Compound, Symmetry, Case, Functional, Remark, Total magnetic moment per cell [μB], Largest on-site spin moment [μB]
double perovskite Sr2CoNbO6, Fm-3m, "La at the Sr position, 1 of 8 replaced", BLYP, -, 1, 0.258
NaMnO4 (sodium permanganate), P21/c, "Fe at the Mn position, 1 of 4 replaced", MN15-L, -, 1, 1.071
SiO2 (silica), Pnnm, "N at the O position (site 1 of 3), 6.25% N substitution", r²SCAN, -, 1, 0.611
Sn5GeSe6, C2/m, "neutral Sn on the Se site (site 1 of 2), 36-atom simulation cell", r²SCAN, doubtful, 0.359, 0.048
SrFeO6I, P312, "S substituting for I, 1 in 6", r²SCAN+rVV10, not the ground state, 29, 4.041
Rb2MgMnF6, P4/mmm, "neutral Rb interstitial, 30-atom cell", optB86b-vdW+U, "not the ground state; doubtful: the moment doesn't fit the electron count, so bands are partly filled on this k-mesh", 14.11, 4.708
AlNbO4 (aluminum niobate), F-43m, "neutral Nb vacancy, 24-atom simulation cell", r²SCAN, -, 5, 1.040
thortveitite (Sc2Si2O7), C2/m, "Cr substituting for Sc, 1 in 8", r²SCAN, doubtful: the cell isn't fully relaxed, 3, 2.604
MgZnGa2Al2O8, Imm2, "neutral Mg on the Ga site, 28-atom simulation cell", TASK, -, 0.997, 0.147
In5AlP2As4, P3m1, "neutral As vacancy (site 4 of 4), 48-atom cell", LDA, doubtful, 0.434, 0.039
GdNiSb, F-43m, "Cu at the Ni position, 1 of 8 replaced", GGA-PBEsol, doubtful, 55.89, 6.801
KAlS2, C2, "neutral interstitial K, 32-atom simulation cell", r²SCAN+rVV10, "doubtful: the moment doesn't fit the electron count, so bands are partly filled on this k-mesh", 0.750, 0.030